Task: estimate the PET-OMat-S (machine-learned potential) result for MgZn2O3 (Cmc21, No. 36) (+1.6% uniaxial strain along [010], other dimensions held).
Answer: energy relative to the unstrained cell 1.826 meV/atom and uniaxial stress, positive in tension 2.964 GPa

Q: What does LDA give for ordered Sn0.5Si0.5O2 (Pc, No. 7) (+2% biaxial strain in the (001) plane, other dimensions held)?
A: The energy relative to the unstrained cell is 2.034 meV/atom and the mean in-plane stress, positive in tension is 1.459 GPa.

Q: What does PBEsol give for BaAg2TiSe4 (I222, No. 23) (-1% biaxial strain in the (001) plane)?
A: The energy relative to the unstrained cell is 1.137 meV/atom and the mean in-plane stress, positive in tension is -0.650 GPa.

Task: estimate the SevenNet-0 (machine-learned potential) result for HfNb2TiO8 (Pm, No. 6) (+2.4% uniaxial strain along [100], other dimensions held).
Answer: energy relative to the unstrained cell 5.453 meV/atom and uniaxial stress, positive in tension 5.966 GPa

Task: estimate the PET-OMat-S (machine-learned potential) result for SnGe3 (P-3m1) (+1.6% biaxial strain in the (0001) plane, other dimensions held).
Answer: energy relative to the unstrained cell 5.216 meV/atom and mean in-plane stress, positive in tension 1.873 GPa

Task: estimate the PET-OMat-S (machine-learned potential) result for TaP (P-6m2, No. 187) (-1.5% biaxial strain in the (11-20) plane).
Answer: energy relative to the unstrained cell 9.142 meV/atom and mean in-plane stress, positive in tension -6.029 GPa

Q: What does optB88-vdW give for Na3As (Fm-3m) (-0.5% uniaxial strain along [110])?
A: The energy relative to the unstrained cell is 0.048 meV/atom and the uniaxial stress, positive in tension is -0.142 GPa.

Task: estimate the EDIP (force field) result for 21R-SiC (+1% biaxial strain in the (0001) plane).
Answer: energy relative to the unstrained cell 3.231 meV/atom and mean in-plane stress, positive in tension 4.942 GPa

Q: What does SevenNet-0 (machine-learned potential) give for Nb4Co7Cu (P2/m, No. 10) (+0.5% uniaxial strain along [001])?
A: The energy relative to the unstrained cell is 0.123 meV/atom and the uniaxial stress, positive in tension is 0.603 GPa.

Task: estimate the MACE-MPA-0 (machine-learned potential) result for ordered In1.5Al0.5O3 (R3, No. 146) (-1.2% biaxial strain in the (0001) plane).
Answer: energy relative to the unstrained cell 3.802 meV/atom and mean in-plane stress, positive in tension -4.317 GPa

Q: What does PET-OMat-S+D3(BJ) (machine-learned potential) give for Ga5AlN6 (P31m) (-0.75% biaxial strain in the (0001) plane)?
A: The energy relative to the unstrained cell is 1.709 meV/atom and the mean in-plane stress, positive in tension is -3.285 GPa.

Q: What does MACE-MPA-0 (machine-learned potential) give for Y6InGaN8 (C2/m) (-0.8% uniaxial strain along [010])?
A: The energy relative to the unstrained cell is 0.533 meV/atom and the uniaxial stress, positive in tension is -1.547 GPa.

Task: estimate the PET-OMat-S (machine-learned potential) result for NaLiCrO4 (Cmcm) (+6.75% shear strain between [001] and [100]).
Answer: energy relative to the unstrained cell 4.587 meV/atom and shear stress 1.652 GPa

Task: estimate the r2SCAN+D3(BJ) result for Be3La2P4 (P-6m2) (-0.75% biaxial strain in the (0001) plane).
Answer: energy relative to the unstrained cell 1.397 meV/atom and mean in-plane stress, positive in tension -1.317 GPa

Task: estimate the PBE result for Sr2PbTi3O9 (P4/mmm, No. 123) (+0.5% biaxial strain in the (001) plane).
Answer: energy relative to the unstrained cell 0.521 meV/atom and mean in-plane stress, positive in tension 1.623 GPa

Task: estimate the MACE-MPA-0 (machine-learned potential) result for ordered Sn0.375Si0.125Ge0.5 (R3, No. 146) (+2% biaxial strain in the (0001) plane).
Answer: energy relative to the unstrained cell 4.249 meV/atom and mean in-plane stress, positive in tension 1.314 GPa

Q: What does SevenNet-0 (machine-learned potential) give for Mg2ZnO3 (I4/mmm, No. 139) (-0.75% biaxial strain in the (001) plane)?
A: The energy relative to the unstrained cell is 0.909 meV/atom and the mean in-plane stress, positive in tension is -2.007 GPa.

Q: What does PBE give for a 2D form of SnGeBi4Te8 (+2.4% biaxial strain in its plane)?
A: The energy relative to the unstrained cell is 7.987 meV/atom and the mean in-plane stress, positive in tension is 2.083 N/m.

Task: estimate the PBE result for ordered Ge1.5Si1.5N4 (P-6, No. 174) (+1.6% biaxial strain in the (11-20) plane).
Answer: energy relative to the unstrained cell 6.661 meV/atom and mean in-plane stress, positive in tension 5.974 GPa

Task: estimate the GFN1-xTB (tight binding) result for ordered Zr0.25Ti0.75O2 (C222, No. 21) (-2.4% uniaxial strain along [001]).
Answer: energy relative to the unstrained cell 3.141 meV/atom and uniaxial stress, positive in tension -3.828 GPa

Task: estimate the PET-OMAD-S+D3(BJ) (machine-learned potential) result for α-CsCl (Pm-3m) (+0.75% biaxial strain in the (110) plane).
Answer: energy relative to the unstrained cell 0.476 meV/atom and mean in-plane stress, positive in tension 0.313 GPa

Q: What does MACE-MPA-0 (machine-learned potential) give for TiNbRu2 (P4/mmm) (+2% biaxial strain in the (001) plane, other dimensions held)?
A: The energy relative to the unstrained cell is 14.74 meV/atom and the mean in-plane stress, positive in tension is 7.245 GPa.

Task: estimate the EAM (force field) result for Co10NiCu (P3m1, No. 156) (-1.6% biaxial strain in the (0001) plane).
Answer: energy relative to the unstrained cell 6.610 meV/atom and mean in-plane stress, positive in tension -6.206 GPa

Q: What does MACE-MPA-0+D3(BJ) (machine-learned potential) give for SnSi4C5 (P3m1) (+1.5% biaxial strain in the (11-20) plane)?
A: The energy relative to the unstrained cell is 7.016 meV/atom and the mean in-plane stress, positive in tension is 6.460 GPa.